DFT results

formula & case & method & remark & log10 of the rate of crossing the barrier in s⁻¹ (from the gas at 1 Torr, per free site, 600 °C) & log10 of the rate of crossing the barrier in s⁻¹ (from the gas at 1 Torr, per free site, 800 °C) & log10 of the rate of crossing the barrier in s⁻¹ (from the gas at 1 Torr, per free site, 1000 °C) & log10 of the rate constant of crossing the barrier in s⁻¹ (from the adsorbed state, 400 °C) & log10 of the rate constant of crossing the barrier in s⁻¹ (from the adsorbed state, 600 °C) & log10 of the rate constant of crossing the barrier in s⁻¹ (from the adsorbed state, 800 °C) \\
\hline
otherwise H-covered Si(001) with a (2×1) reconstruction & reaction SbH3(g) → SbH2* + H* (dissociative adsorption) at the two atoms of one dimer (bare Si and bare Si), 2.36 nm² slab cell & transition-state theory on rev-vdW-DF2//r²SCAN+rVV10 & r2SCAN+rVV10 missed its lab check on barriers & 4.3 & 4.1 & 4.0 & 10.8 & 11.3 & 11.6 \\